Calculations on ordered Hf0.5Zr0.5O2 (P-4m2, #115) (at 5 GPa) with LDA yield a calculated energy gap of 4.2 eV.